Task: estimate the r²SCAN+SOC result for the ordered TaW0.5Mo0.5C2 (11-20) surface [P3m1] (4.4-Å-thick slab).
Answer: density of states within about 0.2 eV of the Fermi level 0.533 states/eV per atom

Task: estimate the DFT-PBEsol result for Pt5NiCu4 [P4/mmm].
Answer: density of states within about 0.2 eV of the Fermi level 0.995 states/eV per atom, spin polarisation near the Fermi level -20.78 %, shear modulus (Hill average) 75.88 GPa, Young's modulus (Hill average) 205.2 GPa, elastic constant C11 361.7 GPa and elastic constant C12 156.9 GPa

Task: estimate the DFT-r2SCAN result for Sc6PtTe2 [P-62m].
Answer: density of states within about 0.2 eV of the Fermi level 1.124 states/eV per atom

Task: estimate the DFT-r2SCAN result for the Ti3InN (010) surface [C2/m] (6.2-Å-thick slab).
Answer: density of states within about 0.2 eV of the Fermi level 0.891 states/eV per atom

Q: What does DFT-PBEsol give for Mg6In2N [Fm-3m]?
A: The density of states within about 0.2 eV of the Fermi level is 0.450 states/eV per atom.

Task: estimate the DFT (LDA) result for a (001) slab of Rh (thickness ≈ 9 Å, Pt substituted for the outermost Rh).
Answer: density of states within about 0.2 eV of the Fermi level 1.524 states/eV per atom

Task: estimate the DFT-r2SCAN result for the Zr3Co2PdAl3 (10-10) surface [P-62m] (6.0-Å-thick slab).
Answer: density of states within about 0.2 eV of the Fermi level 0.970 states/eV per atom

Q: What does BLYP give for the (110) surface of NbRuNiAl [F-43m] (10.7 Å film)?
A: The density of states within about 0.2 eV of the Fermi level is 0.917 states/eV per atom.

Q: What does DFT-PBEsol give for the CoPt2Ni3 (10-10) surface [P-3m1] (9.1-Å-thick slab)?
A: The density of states within about 0.2 eV of the Fermi level is 1.401 states/eV per atom, the spin polarisation near the Fermi level is -67.53 % and the largest spin moment on one atom is 2.027 μB.

Q: What does DFT-PBEsol give for a (010) slab of Ba3Au4 (~12 Å thick)?
A: The density of states within about 0.2 eV of the Fermi level is 0.545 states/eV per atom.

Task: estimate the optB86b-vdW result for the (110) surface of LaSb [P4/mmm] (11.7 Å film) (remark: doubtful).
Answer: density of states within about 0.2 eV of the Fermi level 0.530 states/eV per atom

Q: What does DFT-HSE06 give for Ti4Ru5Sn [P4/mmm]?
A: The density of states within about 0.2 eV of the Fermi level is 0.115 states/eV per atom.